Calculated properties

formula, system, theory, remark, nuclear quadrupole coupling constant of ⁵⁵Mn [MHz]
hexagonal gallium nitride, "Mn-on-Ga substitution neighboring an O-on-N substitution (Mn_Ga–O_N), charge +1, spin 2, about Cs symmetry, nucleus: Mn with 3 N at 1.93 to 1.94 Å and 1 O at 2.15 Å, part of the defect and with the most spin", r²SCAN on HSE06 geometries, not checked against measurements, 63.4